Computed values

Calculations on an intact H₂ molecule in the interstitial space of amorphous In–Ga–Zn oxide (In/Ga/Zn = 5/1/3) with HSE06 (relaxed in HSE06) (remark: a learned potential made the glass; not checked against measurements) yield a standard deviation over sites beside voids of the lowest single-hop barrier (charge 0, from H2 to one H on metal and a hydroxyl) of 0.17 eV and a standard deviation over sites beside voids of the lowest single-hop barrier (charge 0, H2 moves to another place) of 0.64 eV.
With r2SCAN, we obtain for an interstitial H2 molecule in amorphous In-Ga-Zn oxide (In:Ga:Zn = 3:2:1) (remark: a learned potential made the glass; not checked against measurements) a standard deviation over sites beside voids of the lowest single-hop barrier (charge 0, from H2 to one H on metal and a hydroxyl) of 0.16 eV and a standard deviation over sites beside voids of the lowest single-hop barrier (charge 0, H2 moves to another place) of 0.44 eV.
With HSE06, we obtain for H₂ as a molecular interstitial in an amorphous oxide with cation composition In:Zn = 1:3 (remark: a learned potential made the glass; not checked against measurements) a standard deviation over sites beside voids of the lowest single-hop barrier (charge 0, from H2 to one H on metal and a hydroxyl) of 0.15 eV and a standard deviation over sites beside voids of the lowest single-hop barrier (charge 0, H2 moves to another place) of 0.55 eV.
Calculations on H₂ as a molecular interstitial in an amorphous oxide with cation composition In:Zn = 1:5 with HSE06 (relaxed in HSE06) (remark: a learned potential made the glass; not checked against measurements) yield a standard deviation over sites beside voids of the lowest single-hop barrier (charge 0, from H2 to one H on metal and a hydroxyl) of 0.22 eV and a standard deviation over sites beside voids of the lowest single-hop barrier (charge 0, H2 moves to another place) of 0.15 eV.
With HSE06 (relaxed in HSE06), we obtain for an intact H₂ molecule in the interstitial space of amorphous In–Ga–Zn oxide (In/Ga/Zn = 1/2/1) (remark: a learned potential made the glass; not checked against measurements) a standard deviation over sites beside voids of the lowest single-hop barrier (charge 0, from H2 to one H on metal and a hydroxyl) of 0.22 eV and a standard deviation over sites beside voids of the lowest single-hop barrier (charge 0, H2 moves to another place) of 0.44 eV.
With HISS, we obtain for an interstitial H2 molecule in amorphous In-Ga-Zn oxide (In:Ga:Zn = 3:1:2) (remark: a learned potential made the glass; not checked against measurements) a standard deviation over sites beside voids of the lowest single-hop barrier (charge 0, from H2 to one H on metal and a hydroxyl) of 0.27 eV and a standard deviation over sites beside voids of the lowest single-hop barrier (charge 0, H2 moves to another place) of 0.49 eV.